According to r²SCAN+SOC, Ir4Mg3Si (I4/mmm) has a density of states N(E) averaged over approximately EF ± 0.2 eV of 0.341 states/eV per atom.